Computed values

NaNpCO5 [Pmn21]; LDA+U; net magnetization 0.25 Bohr magnetons per atom
MnCo4 [I4/m], (110) surface, 3.9 Å film; HSE12; net magnetization 2.49 Bohr magnetons per atom
MnFe3 [No. 123]; PBEsol; net magnetization 1.80 Bohr magnetons per atom
NpO2F2 [R-3m]; rVV10+SOC (remark: doubtful: differences from other cells or methods may come from unequal k-meshes, smearings or other settings); net magnetization 0.15 Bohr magnetons per atom
Ti3Mo2Co [No. 123]; optB88-vdW; net magnetization 0.03 Bohr magnetons per atom
MgMnP [P4/nmm]; HSE06; net magnetization 1.30 Bohr magnetons per atom
MgV2Cl6 [No. 12], atomically thin sheet, 1 layer; r2SCAN+D3(BJ) (remark: not the ground state); net magnetization 0.67 Bohr magnetons per atom
Zn3NiO4 [Cmmm]; vdW-DF-cx+U+SOC (remark: not the ground state); net magnetization 0.25 Bohr magnetons per atom